Simulation summary

When a Si dangling bond (backed by three Si, a centre of the Pb family) near the interface of Si4O5N2 on Si(001) (0.9 Å into the Si from interface 1, total charge +1, reaction: Si-H + H on an anion → bare Si + H2) is calculated with r²SCAN (remark: one path at one site in one model; the H2 is bound to the site; only H's modes are counted; the same calculation in HSE06 missed its lab check), the zero-point vibrational energy (ZPVE) correction to the forward barrier height, with H is -0.170 eV, the change in forward barrier height due to zero-point energy, deuterated is -0.120 eV, the ΔZPE‡_rev (H) is -0.016 eV, the ZPVE correction to the reverse reaction barrier with D is -0.012 eV, the change in reaction energy due to zero-point energy, for hydrogen is -0.154 eV and the difference in zero-point energy between products and reactants, with deuterium is -0.109 eV.